r2SCAN with a full core hole gives an O atom (neighbours Ga at 1.82 Å (which has 5 O), Zn at 1.91 Å (4 O), Zn at 2.07 Å (5 O)) in In-Ga-Zn oxide (amorphous, 1:3:2 metal atomic ratio) (no defects, quench #4, broadening = 1 eV, energy calibrated to expt. ZnO peak) (remark: not checked against measurements; a learned potential made the glass) a X-ray absorption cross-section σ at O K-edge peak 1 of 4 of 1.09 Mb, a X-ray absorption cross-section σ at the 2nd of 4 O K-edge peaks of 0.87 Mb, an O K-edge XANES intensity at the top of peak 3 of 4 (as a cross section) of 0.80 Mb and an oxygen K-edge X-ray absorption cross section at peak 4 of 4 of 0.40 Mb.

PBEsol on r2SCAN geometries gives shear displacement of 1/2[1-10] across the (111) slip plane in cubic AlAs (aluminum arsenide) (F-43m) (shuffle set, free-hole concentration of 2×10²⁰ cm⁻³) (remark: not checked against measurements) an unstable stacking fault energy γ_usf with in-plane relaxation also allowed of 900 mJ/m².

RPBE on rescaled r2SCAN geometries predicts that O trapped at a vacancy in Al (Fm-3m) (O next to 3 Al, including the vacancy's formation, O taken from H2O with release of H2) (remark: not checked against measurements) has an E_sol (no ZPE) of -0.12 eV and an impurity solution energy after r2SCAN zero-point correction of -0.32 eV.

CCSD(T)//ωB97X-D3(BJ) gives the unimolecular decomposition of ReOCl3(g) to ReCl3(g) and O(g) (remark: not checked against measurements; some of this molecule's thresholds have a large triples correction) a 0 K bond dissociation energy of 6.29 eV.

PBE0-D3(BJ)//ωB97X-D3(BJ) predicts that the gas-phase dissociative electron attachment e⁻ + TeMe(CF3) → Te(CF3)⁻ + CH3 (remark: not checked against measurements) has a thermodynamic energy threshold E_thr at 0 K of -0.22 eV.

HISS gives chlorine substituting for oxygen in amorphous indium gallium oxide with In:Ga = 2:1 (at an O site originally bonded to Ga at 1.85 Å, In at 2.17 Å, In at 2.18 Å, Ga at 2.23 Å, Fermi level at the conduction band minimum, against ½Cl2 and ½O2) (remark: a learned potential made the glass; not checked against measurements; one site in one model) an energy of formation for charge state +1 of 2.25 eV and an energy of formation for charge state -1 of 3.53 eV.

rev-vdW-DF2 gives a 4-layer stack of MoS2 in AbA BcB CaC AbA stacking (sites lettered from the bottom, anions in capitals, doped by two symmetric gates, carriers at 300 K, atoms held fixed, steps are vacuum above minus below, each extrapolated to the plane midway between the outermost atoms) (remark: the same calculation in r2SCAN+rVV10 missed its lab check) a ΔV at ne = 3×10¹³ cm⁻² of -34.3 mV.

LAK gives NiAs-type CuSn (remark: not checked against measurements) an a-axis ρ₀λ figure of merit in the constant-mean-free-path approximation of 9.12 ×10⁻¹⁶ Ω m², a resistivity–mean free path product for transport along c, constant-λ approximation of 10.6 ×10⁻¹⁶ Ω m² and a (ρ₀λ)_avg, average over transport directions, constant mean free path of 9.57 ×10⁻¹⁶ Ω m².

PBE0-D3(BJ)//ωB97X-D3(BJ) predicts that gaseous NiBr(NH2)⁺ (doublet, cation of: amidobromonickel) (remark: a ground state's spin is unsure) has a change in electronic energy from doublet to quartet of -0.03 eV.

ωB97M-V//ωB97X-D3(BJ) predicts that the gas-phase dissociation ZrCl3(OtBu)⁻ → ZrCl2(OtBu) + Cl⁻ (remark: not checked against measurements) has a dissociation energy D_0 of 2.44 eV.

DFT-r2SCAN gives Mg_Ca in cubic calcium fluoride a minimum Mg–F interatomic distance in charge state 0 of 2.08 angstrom, a Δr(Mg) from the lattice site, q = 0 of 0.04 angstrom, a minimum Mg–F interatomic distance in charge state -2 of 2.11 angstrom and a Δr(Mg) from the lattice site, q = -2 of 0.48 angstrom.

transition-state theory on optB88-vdW//r2SCAN+rVV10 gives the reaction O-[C5H13O2Si]* + Ru(EtCp)2 → O-Ru(EtCp)* + [C5H13O2Si]EtCp* (Ru(EtCp)2 = bis(ethylcyclopentadienyl)ruthenium) at a full inhibitor layer of trimethoxy(propyl)silane (bound by Si(nPr)(OMe)3 + H* → SiC5H13O2* + CH4O; 2.5 per nm²), less one molecule per cell, on a-HfO2 with an OH site density of 6.7 sites/nm² (lateral cell area 1.19 nm², under 10 Pa of gas) (remark: not checked against measurements; from a constrained structure, not a true saddle; one patch of a glass that a learned potential made; with estimated vibrations) a log10 of the forward rate constant from the adsorbed state (s⁻¹) at 250 °C of -41.1.

HSE06 on r2SCAN geometries predicts that an O atom (bonded to 3 In at 2.02 to 2.14 Å) in In-Ga-Zn oxide (amorphous, 2:1:1 metal atomic ratio) (quenched structure 2, no defects) (remark: such values missed their lab check; a learned potential made the glass; the sign means little, as η is near 1) has a ¹⁷O quadrupolar coupling constant C_Q of 5.69 MHz.

DFT-r2SCAN predicts that an O atom (bonded to 1 In and 2 Ga at 1.80 to 2.17 Å) (the lower in coupling of 2 such) in In-Ga-Zn oxide (amorphous, 2:2:1 metal atomic ratio) (quenched structure 3, no defects) (remark: such values missed their lab check; a learned potential made the glass; the sign means little, as η is near 1) has a ¹⁷O quadrupolar coupling constant C_Q of -4.28 MHz and a η (EFG) of 0.98.

RPBE on rescaled r2SCAN geometries predicts that O_i in cubic W (tungsten) (Im-3m) (H2O/H2 atmosphere at 1 bar per gas, in the absence of compound formation) (remark: the same calculation in r2SCAN missed its lab check on heats of solution) has a common logarithm of the equilibrium O-to-host atom ratio in solid solution at 100 °C of -47.8, a common logarithm of the equilibrium O-to-host atom ratio in solid solution at 400 °C of -27.3 and a common logarithm of the equilibrium O-to-host atom ratio in solid solution at 800 °C of -17.6.

DFT-HSE06 gives substitutional defect Al_S in an unsupported 2H-WS2 sheet one monolayer thick (remark: such sites, shapes and spins missed their lab check) an overall spin moment when the charge is +1 of 0.0 Bohr magnetons, a dNN(Al–W), q = +1 of 3.19 angstrom, a net Bader charge of Al in the +1 charge state of 0.71 e, an overall spin moment when the charge is 0 of 3 Bohr magnetons, a dNN(Al–W), q = 0 of 2.74 angstrom and a net Bader charge of Al in the 0 charge state of 0.93 e.

PBE0-D3(BJ)//ωB97X-D3(BJ) gives gaseous HfOF2 (name: difluorooxohafnium) (remark: not checked against measurements) a vertical ionization energy of 10.90 eV, an adiabatic ionization energy of 10.12 eV, a vertical electron affinity of 1.93 eV, an adiabatic EA of 1.96 eV and a VDE (anion) of 2.12 eV.

RPBE predicts that the vacancy-mediated Si self-diffusion jump in orthorhombic TiSi (titanium monosilicide) (Pnma) (jump vector (0.5, 0, -0.21) in fractional coordinates, jump length 3.42 Å) (remark: not checked against measurements) has a migration energy Em of 2.57 eV.

DFT-r2SCAN predicts that W_Si in 4H-silicon carbide (P63mc) (Si_k site, net magnetic moment 1 μB when the charge is +1 and 2 μB when it is 0) (remark: such barriers missed their lab check, and real ones can be far lower) has a classical electron trapping barrier from configuration-coordinate potential energy curves, defect charge +1 before capture of 0.96 eV, a Marcus electron-capture barrier, q = +1 of 0.77 eV and a Marcus barrier for hole capture in charge state 0 of 0.87 eV.

r2SCAN + defect scattering theory gives Os_Ta in cubic Ta (tantalum) (Im-3m) a specific residual resistivity (dilute limit) of 1.76 μΩ cm per at.%.

transition-state theory on rev-vdW-DF2//r2SCAN+rVV10 (no better than guessing on published processes) gives the initial uptake of HfCl4 after the inhibitor 1,2,4-triazole (100 Pa; a full layer wherever it stays) on clean Cu(111) surface versus an a-SiO2 surface with 4.1 OH groups per nm² (precursor pressure at the surface 10 Pa) (remark: this method missed its lab check on sticking probabilities; first steps on ideal surfaces, not a film's selectivity; one patch of a glass that a learned potential made; the limits are for a further step that takes 1 s or no time; the slab has a lower form; this approach missed its lab check on selectivity; uptake on Cu(111) is rough) a lower limit of log_10[R_uptake(Cu(111))/R_uptake(SiO2)] at 250 °C of -0.7, a lower limit of log_10[R_uptake(Cu(111))/R_uptake(SiO2)] at 350 °C of -2.5, an upper bound on log10 of the uptake-rate ratio, Cu(111) to SiO2, at 250 °C of 0.4 and an upper bound on log10 of the uptake-rate ratio, Cu(111) to SiO2, at 350 °C of 1.0.

r2SCAN+rVV10 gives wurtzite GaN with Zn on 8.33% of the cation sites and O on 8.33% of the anion sites (fully relaxed Ga44Zn4N44O4 supercell, one special quasi-random structure) (remark: this method missed its lab check) an in-plane optical dielectric constant (perpendicular to c) of 5.31 and an ε∞,∥ of 5.48.

transition-state theory on rev-vdW-DF2//r2SCAN+rVV10 gives bis(2,4-dimethylpentadienyl)ruthenium adsorbed on a full inhibitor layer of bis(dimethylamino)dimethylsilane (bound by SiMe2(NMe2)2 + H* → SiC4H12N* + C2H7N; 0.7 per nm²) on SiOCH model surface of methylated a-SiO2 (2.8 Si-CH3/nm², 1.4 OH/nm²) (lateral cell area 1.45 nm², under 10 Pa of gas) (remark: not checked against measurements; one patch of a glass that a learned potential made; the slab may have a lower form; with estimated vibrations) a log₁₀ of the equilibrium fractional surface coverage of the undissociated molecule at 250 °C, reactions excluded of -9.6.

PBEsol on HSE06 geometries gives Zn_Si in beta-silicon nitride (charge -1, spin 1/2, about Cs symmetry, nucleus: Si with 4 N at 1.72 to 1.74 Å, 1.74 Å from the atom with the most spin, mean of 2 alike) (remark: the isotropic part lacks core polarization) a ²⁹Si a_iso of 20.1 MHz and a ²⁹Si dipolar hyperfine coupling T (A∥ = a_iso + 2T) of 0.42 MHz.